Calculated properties

| Crystal | Space group | System | Functional | Remark | Result |
|---|---|---|---|---|---|
| amorphous In-Ga-Zn oxide (In:Ga:Zn = 2:1:3) | - | O atom (neighbours Ga at 1.78 Å (which has 4 O), Zn at 1.88 Å (4 O), Zn at 1.97 Å (4 O)), defect-free, quenched sample 7 | r2SCAN ΔSCF | not checked against measurements; a learned potential made the glass | O 1s core-level shift (CLS) from the mean O binding energy in the pristine film -0.22 eV |
| In-Zn-O in the amorphous phase (In:Zn at. ratio 1:2) | - | O atom (bonded to 1 In and 2 Zn; 3.01 Å from the defect) at an O vacancy (charge 0; the missing O was bonded to 2 In and 2 Zn; nearest metals In at 1.7 Å, Zn at 2.1 Å, Zn at 2.4 Å, In at 2.6 Å and Zn at 3.2 Å) | LAK on r2SCAN geometries | such values missed their lab check; a learned potential made the glass; it may ionize in a larger cell | NQCC C_Q for ¹⁷O 4.49 MHz |
| cubic tantalum carbide (TaC) | No. 225 | vacancy-mediated Sn diffusion, substitutional on the Ta site, paired with a Ta vacancy, chemical potentials limited by the elemental phases or spontaneous vacancy formation, competing compounds neglected | RPBE on r2SCAN geometries | the same calculation in r2SCAN missed its lab check; diffusion in real samples may be far faster | activation energy for diffusion including vacancy formation in the tantalum-rich limit 7.38 eV; activation energy for diffusion including vacancy formation in the carbon-rich limit 6.97 eV |
| one Cl atom on free-standing monolayer h-BN with a single N vacancy | - | the relaxed defect's two sides differ, and one is called the upper | rev-vdW-DF2 on r2SCAN+rVV10 geometries | barely checked against measurements | adsorption energy at the most favorable site (isolated-atom reference, positive if exothermic) 4.62 eV; deepest-site energy with respect to half a Cl$_2$ molecule -3.21 eV; energy of the deepest site relative to adsorption on the pristine sheet -3.88 eV |
| orthorhombic platinum silicide (PtSi) | No. 62 | freestanding nanowire (growth direction [001], diameter 0.95 nm), 28 atoms per unit cell, composition Pt$_{14}$Si$_{14}$ | PBEsol on rescaled r2SCAN geometries | this method missed its lab check on elements' work functions; partly reconstructed from the ideal cut; counted from a Fermi level inside its gap | WF 4.67 eV |
| amorphous InGaZnO$_4$ with a surface OH density of 6.9 nm⁻² | - | band of the bend of OH bonded to Ga and In (the higher in wavenumber of 2 such; one mode per cell) at the reacting site before the step O-AlCl2* + H2O → O-AlCl(OH)* + HCl (earlier: AlCl3 monomer binds at O-H and loses Cl as HCl), 1.2 nm² surface cell | PBEsol | such values missed their lab check in r2SCAN+rVV10; one small patch, and a learned potential made the glass | harmonic wavenumber 1088 cm^-1 |
| reaction Ni(tmeda)Cl2* → NiCl2* + tmeda* on Al/Ni-terminated NiAl(110) precovered with 6.1 Cl per nm² | - | 1.64 nm² cell, tmeda: tetramethylethylenediamine | harmonic transition-state theory on rev-vdW-DF2 | this method missed its lab check on clean surfaces' barriers; the barrier may be too high, as the path starts above the reactants' lowest state; the search may have missed a lower arrangement of the layer; the path may rise further; any barrier to entering the layer is left out; only an estimate, as no saddle converged; may be too fast, as any rise to the separated fragments isn't counted | log10 of the probability of reaction per impinging gas molecule at 300 °C, provided the layer does not block it 0.0 |
| the reaction 1/3 [CuCl]3(g) + 1/2 CH3CH2OH(g) → Cu(s) + 1/2 CH3CHO(g) + HCl(g) | - | - | CCSD(T) with measured sublimation enthalpies | - | enthalpy change of the reaction at 298 K 0.47 eV |
| amorphous In-Ga-Zn oxide (In:Ga:Zn = 3:2:1) | - | In atom (bonded to 5 O and 1 H; to 6 O without the defect; 2.23 Å from the defect) at an O vacancy holding one H (charge +1; as H on metal; the missing O was bonded to 3 In and 1 Ga; nearest metals In at 2.1 Å, In at 2.3 Å, In at 2.3 Å, Ga at 2.4 Å and Ga at 3.7 Å) | LAK on r2SCAN geometries | such values missed their lab check, which had only other elements; a learned potential made the glass; the sign means little, as η is near 1 | ¹¹⁵In nuclear quadrupole coupling constant (C_Q) 284 MHz |
| amorphous indium gallium zinc oxide with an atomic ratio of In:Ga:Zn = 1:3:6 | - | Zn atom (bonded to 4 O; 2.73 Å from the defect) at interstitial H (charge +1; as a hydroxyl; nearest metals Ga at 2.2 Å, Zn at 2.3 Å, Zn at 2.3 Å, Zn at 2.7 Å and Zn at 2.8 Å) | r2SCAN | not checked against measurements; a learned potential made the glass; includes a lasting rearrangement of the glass; without the cell's charged background, about 0.2 eV higher per unit of positive charge; with the core hole its sign may differ | Zn 1s BE shift (initial state only) vs. mean Zn BE of the defect-free film 0.37 eV; ΔE$_B$(Zn 1s, initial state) with respect to the same site in the defect-free cell 0.08 eV |
| Ge-substituted 2H-MoSe$_2$ (P63/mmc, 2.08% of Se replaced, N_Ge = 6.7×10²⁰ cm⁻³) | - | layered bulk, neutral dopants in a periodic supercell, undoped r2SCAN+rVV10 lattice parameters, without SOC | TASK on r2SCAN+rVV10 geometries | not checked against measurements | shift of the lowest VBM sublevel (doped − undoped) -0.077 eV; share of the valence-band-edge spectral weight in the lowest split level 82 %; energy shift upon doping of the second-lowest component of the split valence band maximum 0.644 eV; share of the valence-band-edge spectral weight in the second-lowest split level 16 % |
| NO adsorbed on α-cristobalite SiO2(101) with 4.9 Si-CH3 per nm² | - | coverage 0.61 per nm², reacted: CH3NO (with CH3 from the surface, on Si) | r2SCAN+rVV10 | not checked against measurements; other products may be lower | adsorption energy of the reacted state relative to the gas-phase molecule (negative if exothermic) -0.81 eV |
| cubic iridium (Ir) | No. 225 | decohesion at a (111) layer of scandium atoms substituting for iridium, Sc areal density 3.91 nm⁻², i.e. 1 per 4 in-plane primitive cells, uncharged cell, interlayer spacing 2.22 Å at the cut | r2SCAN+rVV10 on r2SCAN geometries | the same calculation in r2SCAN missed its lab check | E$_{seg}$ per Sc atom (bulk → relaxed cleavage surface, negative values weaken cohesion) -0.38 eV; relative change in relaxed work of separation with respect to the pure crystal -4.0 % |
| alpha-germanium selenide | - | $\mathrm{Ta_{Ge}}$ | r2SCAN+rVV10 with HSE06 band edges | unreliable, as a larger cell changes the relaxation energy greatly | structural relaxation energy after a defect of charge +1 captures an electron 0.53 eV |
| gaseous SeMe(NiPr2) | - | name: (diisopropylamido)(methyl)selenium | binary-encounter-Bethe (BEB) theory on G0W0 levels//ωB97X-D3(BJ) | not checked against measurements | electron-impact ionization rate constant (Maxwellian EEDF, T$_e$ = 2 eV) 1.1e-15 m³/s; electron-impact ionization rate constant (Maxwellian EEDF, T$_e$ = 3 eV) 7.3e-15 m³/s; electron-impact ionization rate constant (Maxwellian EEDF, T$_e$ = 5 eV) 4.3e-14 m³/s; electron-impact ionization rate constant (Maxwellian EEDF, T$_e$ = 10 eV) 2.1e-13 m³/s |
| tin solute at the Σ7 CSL symmetric tilt boundary (321)[-111] in fcc rhodium | - | substituted for Rh where the boundary is most open, one solute atom per 0.81 nm² of grain boundary | r2SCAN | this method missed its lab check | energy of the segregated solute minus that of the solute on a substitutional site in bulk Rh -0.28 eV |
| 4H-silicon carbide | - | complex of a vanadium-for-Si substitution and the C self-interstitial, 4H polytype, charge 0, Cs symmetry, local vibrational mode: the 3rd highest of 3, mostly of atoms other than the defect's C, in a phonon gap | r2SCAN | its lab check passed, but had no case like this | Δω$_{harm}$ (¹²C→¹³C at defect C) -2.1 cm^-1; ¹²C→¹³C isotope shift of the harmonic frequency for one C atom 1.35 Å from the defect's C -11.7 cm^-1 |
| Re adatom on a free-standing InSe monolayer containing a single top-layer Se vacancy | - | - | HSE06+rVV10 on r2SCAN+rVV10 geometries | not checked against measurements; assumes that the spin changes freely; leaving the opening costs more | through-plane migration barrier across the sheet from the deepest site 3.84 eV |
| In-Ga-O in the amorphous phase (In:Ga at. ratio 3:1) | - | O atom (bonded to 3 In; to 4 In without the defect; 3.24 Å from the defect) at an O vacancy with one H 3.6 Å away (charge -1; as H on metal; the missing O was bonded to 3 In and 1 Ga; the metals nearest to the vacant site are Ga at 1.3 Å, In at 1.7 Å, In at 2.6 Å, In at 2.6 Å and In at 3.7 Å) | r2SCAN | not checked against measurements; a learned potential made the glass; metals trap two of the electrons, and in HSE06 such forms are almost never as stable as charge +1; without the cell's charged background, about 0.2 eV higher per unit of positive charge; with the core hole its sign may differ | O 1s BE shift (initial state only) vs. mean O BE of the defect-free film -0.07 eV; ΔE$_B$(O 1s, initial state) with respect to the same site in the defect-free cell -0.19 eV |
| Ga-Zn-O in the amorphous phase (Ga:Zn at. ratio 2:1) | - | Zn atom (bonded to 4 O; 3.59 Å from the defect) at interstitial H (charge +1; as a hydroxyl; nearest metals Ga at 2.3 Å, Zn at 2.6 Å, Zn at 2.6 Å, Ga at 3.0 Å and Zn at 3.3 Å) | LAK on r2SCAN geometries | such values missed their lab check; a learned potential made the glass | zinc-67 quadrupolar coupling C_Q -29.8 MHz |
| wurtzite AlN | P63mc | Sr on Al's site, charge +2, spin 3/2, about Cs symmetry, nucleus: Al with 4 N at 1.84 to 1.91 Å, 1.91 Å from the atom with the most spin, mean of 4 alike | r2SCAN on HSE06 geometries | the ground state is unsure; the sign means little, as η is near 1 | ²⁷Al C$_Q$ -6.10 MHz |
| SiH$_3$N(CH$_3$)$_2$ adsorbed on a silicon-terminated NbSi$_2$(10-12) slab precovered with 16.3 fluorine atoms per nm² | - | supercell area of 1.53 nm² | RPBE//rev-vdW-DF2 | the same calculation in rev-vdW-DF2 missed its lab check on clean surfaces; the surface itself rearranges; it may split as it lands; an adsorbed state may be short-lived; the layer has a lower arrangement that the search missed; may include a further rebuilding of the surface; it binds differently on the clean surface | weakening of adsorption relative to the clean surface (positive if weaker) 0.63 eV |
| amorphous Al2O3 with 7.2 OH per nm² | - | C atom (in C12H33N4Zr; bonded to 3 H and C; C-C 1.51 Å) of reacted Zr(NEtMe)4 (turned into C12H33N4Zr (with H from the slab, on O)), coverage 0.45 per nm² | r2SCAN ΔSCF on r2SCAN+rVV10 geometries | its lab check passed, but had no case like this; one small patch, and a learned potential made the glass; the surface is metastable, as it has a lower form; other products may be lower | C 1s BE (vs. E$_{vac}$ of the adsorbate-free surface, one-point calibration to experiment) 290.51 eV |
| metathesis reaction MoBr$_4$ + BCl$_3$ → MoBr$_3$Cl + BBrCl$_2$ in the gas phase | - | - | PBE0-D3(BJ) on a saddle from the learned potential OrbMol-v2 | not checked against measurements; DFT didn't confirm this saddle | triplet TS1 electronic energy versus separated reactants, 2-step path 2.3 kJ mol⁻¹ |
| Ga-Zn-O in the amorphous phase (Ga:Zn at. ratio 1:1) | - | O atom (bonded to 2 Ga and 1 Zn at 1.85 to 2.00 Å), melt-quench model no. 8, without defects | HSE06 on r2SCAN geometries | such values missed their lab check; a learned potential made the glass | NQCC C_Q for ¹⁷O 5.51 MHz |
| Ru(0001), with a quarter layer of O in hcp hollows (2×2) | - | band of the symmetric Ti-O stretch of O bonded to three Ru and Ti (mixed with the Ru-O stretch of O bonded to three Ru and Ti; one mode per cell) at the reacting site after the step TiCl4 → TiCl3* + Cl*, 1.0 nm² surface cell | r2SCAN+rVV10 | such values missed their lab check in r2SCAN+rVV10; the product may have lower forms | harmonic wavenumber 617 cm^-1 |
| cleavage of Al(CH$_3$)F$_2$* into Al(CH$_3$)F* + F* on a D0₂₃ ZrAl$_3$(110) slab terminated by Al | - | - | optB88-vdW//rev-vdW-DF2 | this method puts whole depositions too far uphill | ΔE of reaction with adsorbates at infinite separation 0.27 eV |
| monoclinic HfO$_2$(-111) hydroxylated to 2.3 bridged and 2.3 terminal OH groups/nm² | - | C atom (bonded to 3 H and Al, and to Hf of the surface) of intact adsorbed AlMe2(OiPr), surface coverage 0.76 nm⁻² | PBEsol ΔSCF on r2SCAN+rVV10 geometries | not checked against measurements | core-level C 1s binding-energy shift (relative to C bonded to 3 H and Al in gaseous AlMe2(OiPr), 1.95 Å from its heavy neighbour) -1.52 eV |
| rutile titanium dioxide | - | $\mathrm{Fe_{Ti}}$ | r2SCAN | - | shortest Fe–O separation, defect charge +3 1.75 Å; off-center displacement of Fe (charge state +3) 0.23 Å; shortest Fe–O separation, defect charge -2 2.01 Å; off-center displacement of Fe (charge state -2) 0.00 Å |
| hafnon (hafnium silicate) | - | vanadium-for-Hf substitution, spin magnetic moments of 2 and 3 μB in charge states -1 and -2, respectively | HSE06 | such values missed their lab check | free-to-bound emission linewidth at 0 K (hole capture in charge state -2) 0.53 eV |
| (0001)-oriented hexagonal La$_2$O$_3$ with a hydroxylated surface (OH coverage: 10.0 nm⁻²) | - | band of the O-H stretch of weakly hydrogen-bonded OH bonded to three La (the higher in wavenumber of 2 such; 2 modes per cell) at the reacting site before the step O-H* + HfCl4 → O-HfCl3* + HCl, 1.2 nm² surface cell | PBEsol | such values missed their lab check in r2SCAN+rVV10; one of several forms of this termination | intensity-weighted centroid of the harmonic frequencies 3480 cm^-1 |
| surface reaction Ti(CH$_3$)Cl$_3$(ad) → TiCl$_3$(ad) + CH$_3$(ad) on Al-terminated Al$_3$Ti(110) after deposition of 17.1 Al atoms/nm² | - | supercell area of 1.4 nm² | harmonic transition-state theory on optB88-vdW//rev-vdW-DF2 | the same calculation in rev-vdW-DF2 missed its lab check on clean surfaces' barriers; the path may rise further; only an estimate, as no saddle converged; may be too fast, as any rise to the separated fragments isn't counted | lg(k$_{fwd}$/s⁻¹) at 200 °C 10.4; lg(k$_{fwd}$/s⁻¹) at 300 °C 10.7; lg(k$_{fwd}$/s⁻¹) at 400 °C 10.9; log10 γ at 300 °C, γ = reaction probability per gas-surface collision -0.5 |